TASK predicts that an O vacancy near the interface of amorphous Y2O3 on amorphous SiO2 (5.6 Å into the amorphous SiO2 from interface 1, at a site bonded to 2 Si) (remark: one site in one model; one charge is only metastable; includes a wider rearrangement of the stack; the same calculation in HSE06 missed its lab check) has a thermodynamic transition level ε(+1/0) relative to the valence band maximum of amorphous Y2O3 of -0.02 eV.